Simulation summary

Task: estimate the harmonic transition-state theory on rev-vdW-DF2 result for *HCOOH → *HCOO + *H on Mo(110) predosed with iodine to 5.3 atoms nm⁻² (surface cell area 1.12 nm²) (remark: this method missed its lab check on clean surfaces' barriers; the layer rearranges into a higher form than its reference, and a lower one may exist).
Answer: base-10 logarithm of the forward reaction rate constant in s⁻¹ at 200 °C 12.2, base-10 logarithm of the forward reaction rate constant in s⁻¹ at 300 °C 12.6, base-10 logarithm of the forward reaction rate constant in s⁻¹ at 400 °C 12.8 and log10(k_rev/s⁻¹) at 300 °C, per site at unit coverages 1.6